| Crystal | Symmetry | Case | Method | Remark | Substitution energy [eV] |
|---|---|---|---|---|---|
| ordered PbS₀.₂₅Se₀.₅Te₀.₂₅ | P2/m | iodine substituting for tellurium (I_{Te}), 1 in 4 | BEEF-vdW | doubtful: it includes the strain energy of another functional's geometry | 0.08 |
| Ag2 Be1 Ge1 Se4 | I4̄ | chlorine substituting for selenium (Cl_{Se}), 1 in 16 | PET-OMat-S (machine-learned potential) | - | -0.42 |